First-principles data

DFT (r2SCAN) predicts that Zn on Si's site in 4H-SiC (space group P63mc) (4H polytype, hexagonal (h) Si site, neutral, 2 unpaired electrons) (remark: rough, as its electronic state depends on the k-points) has a Zn–C distance (4th nearest C atom) of 2.11 angstrom and a spring constant along the line from zinc to the 4th closest carbon atom of 2.2 eV/Å².